First-principles data

When single Rh atom on freestanding 1T-ZrS₂ monolayer with two S vacancies at nearest sites on opposite faces (in its adsorbed configuration) is calculated with r2SCAN+rVV10 (remark: the spin state depends on the k-mesh), the Hirshfeld spin population of Rh, N↑ − N↓ is 0.00 μB and the total magnetic moment is 1 μB.